According to HSE06, Sr2NCl (space group R-3m) has a calculated E_gap of 2.9 eV.
At the r2SCAN level, AlAuBeO₃ (space group #160) shows a mean atomic volume of 10 Å³ per atom.
According to HSE06 with spin-orbit coupling, MoAsTe2 (space group P-3m1) has an offset of the lowest direct bandgap above the fundamental bandgap (HSE06 hybrid functional with spin–orbit interaction) of 0.30 eV and an E_g(HSE06) − E_g(HSE06+SOC) of 0.01 eV.
At the r2SCAN level, PtSrSbH (space group #156) shows a formation energy of -0.8 eV/atom.
At the HSE06 level, orthorhombic perovskite NbRbO₃ shows a magnetization M of 0.0 μ_B/atom.
At the r2SCAN level, IrSr₂H₆ (space group #225) shows a mass per unit volume of 5.58 g/cm3, an E_compound − E_competing phases of 10 meV atom⁻¹, an energy of cohesion of 3.43 eV/atom and a N(E_F) of 0.14 per eV per atom.
According to r²SCAN+rVV10, Bi₂SrS₄ (space group #62) has a formation energy of -1.0 eV/atom.
According to r²SCAN+rVV10, KBrF₄ (space group #140) has a magnetization M of 0.0 μ_B/atom.